Simulation summary

K19BaO(CN2)8F3 (C2), (40-1) facet by r2SCAN+rVV10 → IP 3.68 eV